We ran rSCAN on TiMo3S2Te6 (P3m1) (under 1.5 GPa pressure) and found that its density of states within about 0.4 eV of the Fermi energy is 0.280 states/eV per atom. When ReW3S7Te (P3m1) is calculated with r2SCAN+D3(BJ), the atomic volume is 19 Å³ per atom.